Calculated properties

We ran SevenNet-0 (machine-learned potential) on Au$_4$Nb (space group Fmmm) (remark: doubtful: it relaxed to a cell whose proportions differ from the given one's by over 8%) and found that its maximum zone-centre phonon frequency ω$_{max}$ of the modelled cell is 174.4 cm^-1. When B$_2$FeO$_6$Y (space group R$\bar{3}$) is calculated with PBEsol+DMFT (remark: not the ground state), the computed energy gap is 4.31 eV. When ordered Sn$_{0.5}$Si$_{0.5}$O$_2$ (space group Pmmm) is calculated with HISS, the lowest zone-center optical phonon frequency (negative if imaginary) is -226.2 cm^-1. When Al$_3$As$_3$InSb (space group Pm) is calculated with MACE-MPA-0 (machine-learned potential), the polycrystalline shear modulus in the Voigt-Reuss-Hill approximation is 28.95 GPa, the modulus of elasticity (Hill average) is 75.29 GPa, the Voigt-Reuss-Hill Poisson ratio ν$_{VRH}$ is 0.300, the hardness (Vickers, empirical estimate) is 4.371 GPa, the speed of sound (longitudinal, polycrystalline) is 4.872 km/s and the polycrystalline transverse sound velocity is 2.602 km/s. When AsBa$_4$ClSe$_2$ (space group P2/m) is calculated with DSH, the computed lowest direct band-gap energy E$_{dir}$ is 1.654 eV. We ran DFT (PBEsol) on Zn2GaBiO6 (space group R3) (remark: doubtful: the gap is so narrow that the bands may be inverted) and found that its harmonic mean of the directional hole effective masses is 2.278 m₀. We ran PET-OMat-S (machine-learned potential) on LaO$_3$Y (space group P3m1) (ε$_{biax}$ = -2.25% in the (0001) plane) and found that its ΔE vs. the undeformed cell is 12.27 meV/atom and its half-trace of the in-plane stress tensor (compression negative) is -5.859 GPa. We ran SevenNet-0 (machine-learned potential) on Zr3BN (space group R32) and found that its C44 is 59.72 GPa, its Voigt-Reuss-Hill Poisson ratio ν$_{VRH}$ is 0.337, its speed of sound (longitudinal, polycrystalline) is 5.853 km/s, its polycrystalline transverse sound velocity is 2.901 km/s and its θ$_D$ from the mean sound velocity is 387.6 K. We ran hybrid DFT (HSE06) on Tl2CdZnF6 (space group P4/mmm) (+2.4% biaxial strain in the (001) plane) and found that its computed lowest direct band-gap energy E$_{dir}$ is 5.052 eV, its ΔE vs. the undeformed cell is 6.088 meV/atom and its half-trace of the in-plane stress tensor (compression negative) is 2.623 GPa. We ran rVV10+U on ErPtP (space group F-43m) (remark: without LO-TO splitting) and found that its highest Γ-point phonon frequency is 172 cm^-1. When Cu$_4$S$_6$SiSn (space group Cm) (under biaxial strain of -3.6% in the (001) plane, other dimensions fixed) is calculated with DFT (PBEsol), the ΔE vs. the undeformed cell is 30.27 meV/atom and the half-trace of the in-plane stress tensor (compression negative) is -7.941 GPa. We ran PBEsol+DMFT on MgO$_6$RuSi$_2$ (space group C2/m) and found that its largest long-lived d-shell local moment in the paramagnetic state is 0.021 μB and its max. instantaneous d moment is 0.838 μB. We ran DFT (r2SCAN) on SrNbP2O8 (space group C2/m) and found that its ⟨d⟩ from the Nb site to its 6 NNs is 2.042 Å. We ran DFT (r2SCAN) on Fr$_2$I$_6$Mn (space group Fm$\bar{3}$m) and found that its maximum zone-centre phonon frequency ω$_{max}$ of the modelled cell is 200.9 cm^-1 and its maximum site-projected spin moment is 3.720 μB. When InO$_6$YZn$_3$ (space group R3m) (constrained to the ScZn$_3$InO$_6$ lattice) is calculated with hybrid DFT (HSE06), the computed lowest direct band-gap energy E$_{dir}$ is 2.032 eV. We ran DFT (r2SCAN) on In$_3$La$_2$Sn (space group Cm) and found that its average DOS within approximately ±0.2 eV of the Fermi level is 0.607 states/eV per atom, its ħω_p (directional average) is 2.645 eV and its ⟨ρλ⟩ (orientational average) is 28.68 10⁻¹⁶ Ω m². We ran DFT (r2SCAN) on Cd$_3$GaIn$_2$Sr$_2$Zn$_2$ (space group C2) and found that its a is 6.447 Å, its b-axis length is 11.76 Å, its cell length c is 6.448 Å, its ρ$_{calc}$ is 6.402 g/cm³, its mean nearest-neighbour (NN) spacing is 2.817 Å and its angle β between the conventional lattice vectors a and c is 90.13 deg. We ran hybrid DFT (HSE06) on Cd$_4$SSe$_2$Te (space group R3m) (ε$_{biax}$ = +1% in the (10$\bar{1}$0) plane) and found that its mean atomic volume is 29.9 Å³ per atom. We ran PET-OMAD-S (machine-learned potential) on Ag$_2$CaS$_3$SeSi (space group P1) (remark: without LO-TO splitting) and found that its highest Γ-point phonon frequency is 500 cm^-1. We ran r²SCAN+SOC on CaAg4Zn2 (space group I4/mmm) and found that its ΔH$_f$ is -0.17 eV atom⁻¹. When BeCdSeTe$_3$Zn$_2$ (space group Pm) (under 4 GPa pressure) is calculated with DFT (r2SCAN), the first-shell Be bond distance (max.) is 2.443 Å and the ΔV/V$_0$ is -6.446 %. We ran hybrid DFT (HSE06) on AlO$_3$Y (space group Imma) and found that its computed lowest direct band-gap energy E$_{dir}$ is 5.982 eV. When ordered AlAs$_{0.5}$Sb$_{0.5}$ (space group P3m1) is calculated with PET-MAD-S 1.6 (machine-learned potential) (remark: without LO-TO splitting), the highest Γ-point phonon frequency is 352 cm^-1. When S$_3$Se$_3$TiZr (space group Pm) is calculated with SCAN+rVV10, the ΔH$_f$ is -1.20 eV atom⁻¹. When FeMn$_2$Pb (space group P4/mmm) is calculated with vdW-DF-cx, the ΔH$_f$ is 0.45 eV atom⁻¹. When Cr$_2$Pd (space group P4/nmm) (under 2 GPa pressure) is calculated with hybrid DFT (HSE06), the computed energy gap is 0.00 eV. We ran PET-OMat-S (machine-learned potential) on ordered MgS$_{0.8}$Se$_{0.2}$ (space group C2/m) and found that its mean atomic volume is 18.4 Å³ per atom. We ran hybrid DFT (HSE06) on AlAsIn$_3$N$_2$P (space group P1) (-1% [001] uniaxial strain) (remark: without LO-TO splitting) and found that its highest Γ-point phonon frequency is 658 cm^-1. We ran DFT (r2SCAN) on Al$_4$YZn (space group P$\bar{3}$m1) and found that its mean atomic volume is 18.7 Å³ per atom. When CMo$_3$N$_3$Ta (space group P3m1) is calculated with DFT-LDA (remark: doubtful: it includes the strain energy of another functional's geometry), the ΔH$_f$ is -0.59 eV atom⁻¹. When PbRh$_5$ (space group R32) is calculated with hybrid DFT (HSE06), the average DOS within approximately ±0.2 eV of the Fermi level is 1.088 states/eV per atom. When LiScSTe (space group P3m1) is calculated with DFT (r2SCAN), the ⟨ε$_∞$⟩ is 6.928 and the orientationally averaged refractive index in the long-wavelength limit is 2.632.